Compound; System; Functional; Remark; ΔE_ads before reaction (negative if bound) [eV]; Energy change on going from the separated reactants to the separated products [eV]; E(adsorbed products) − E(separated reactants), before desorption [eV]; Energy cost of desorbing the gaseous product from the surface [eV]
alpha-cristobalite SiO₂ (101) surface, single silanol coverage 4.9 /nm²; "reaction O-Mg(C5H5)* + H2O → O-Mg(OH)* + CpH (co-reactant's ligand exchange; following O-H* + MgCp2 → O-Mg(C5H5)* + CpH; the grafted Mg is bonded to one O and one OH of the surface), surface supercell of 1.63 nm²"; ωB97M-V//r2SCAN+rVV10 with a CCSD(T) cluster correction; not checked against measurements; -0.98; -0.11; -0.79; 0.68